Computed values

With r²SCAN, we obtain for the tetragonal Be₃SiB₂(111) surface (I4̄2d) (remark: may be polar) a surface energy of 1.8 J/m².
Calculations on the tetragonal Sc₃Nb₂Fe₈Zn₂(121) surface (I4̄) with r²SCAN yield a surface energy of 2.1 J/m².
With r²SCAN, we obtain for the (211) surface of ScAu2Zn (Fm-3m) a surface energy of 1.2 J/m².
With r²SCAN, we obtain for the cubic Mn₂Pd(111) surface (Fd3̄m) a surface energy of 0.9 J/m².
Calculations on the (11-20) surface of LiCl (P63mc) with r²SCAN yield a surface energy of 0.3 J/m².
With r2SCAN+rVV10, we obtain for the (331) surface of In4Sb3As (P-43m) a surface energy of 0.7 J/m².
With r²SCAN, we obtain for the tetragonal Ti₂Si(211) surface (I4/mcm) a surface energy of 2.3 J/m².
Calculations on the (11-20) surface of Ca4RuO6 (R-3c) with r²SCAN yield a surface energy of 1.0 J/m².
With r²SCAN, we obtain for the rhombohedral NiAl₂SiO₆(011̄2) surface (R3) (remark: may be polar) a surface energy of 1.9 J/m².
Calculations on the tetragonal CoGa₄Al(110) surface (I4/mcm) (without spin polarization) with r²SCAN yield a surface energy of 1.0 J/m².
With r²SCAN, we obtain for the NiAs-type vanadium monotelluride(112̄0) surface (P6₃/mmc) a surface energy of 1.0 J/m².
Calculations on the (100) surface of Na8TiO6 (I-4) with r²SCAN (remark: perhaps lowered by a distortion) yield a surface energy of 0.5 J/m².
With r²SCAN, we obtain for the orthorhombic Ti₂TaC₃(102) surface (Pnma) a surface energy of 2.0 J/m².
With r²SCAN, we obtain for the monoclinic NaInSnO₄(001) surface (P2₁/c) a surface energy of 1.0 J/m².
With r²SCAN, we obtain for the monoclinic Pt₁₂(BF₄)(PO₄)(SO₄)₁₀(001) surface (P2) (remark: may be polar) a surface energy of 0.6 J/m².
Calculations on the tetragonal CrRu₄Ga₃(001) surface (I4/mmm) with r²SCAN yield a surface energy of 2.5 J/m².